Computed values

## gas-phase reaction GaMe2(NiPr2) → GaHMe2 + iPrN=CMe2
transition-state theory on CCSD(T)//PBE0-D3(BJ) results
remark: not checked against measurements
log10(k∞/s⁻¹) at 200 °C: -2.4
log10(k∞/s⁻¹) at 300 °C: 0.4
log10(k∞/s⁻¹) at 400 °C: 2.4